DFT results

MgHg2ZnSe4 (space group I-4), temperature: 300 by HSE06 -> phonon thermal conductivity in the direction of highest conductivity at 300 K from HSE06 Boltzmann transport calculations 1.36 W/(m·K), isotropic average of κ_l at 300 K in the absence of isotopic disorder (HSE06 Boltzmann transport calculation) 1.33 W/(m·K), 4ph share of the total scattering rate of heat-carrying phonons at 300 K (HSE06 phonon BTE) 30.0 %, mean free path above which phonons carry half of the heat at 300 K (Boltzmann transport, HSE06) 82.4 nm, 300 K lattice thermal conductivity (LTC) along a from the Peierls–Boltzmann equation using HSE06 1.29 W/(m·K), lattice thermal conductivity along the b axis at 300 K from the Boltzmann transport equation with HSE06 1.29 W/(m·K)